Computed values

Zn(NO2)F3 in #176 by r²SCAN+rVV10 → net magnetic moment μ 0.0 μB/atom